Computed values

Compound & Space group & Case & Functional & Calculated energy band gap [eV] \\
\hline
Zn$_{2}$Na$_{2}$SiSe & P4mm & - & HSE06@PBE & 0.89 \\
In$_{6}$Se$_{5}$S & Cm & sheet, 2 layers & DFT (r2SCAN) & 1.54 \\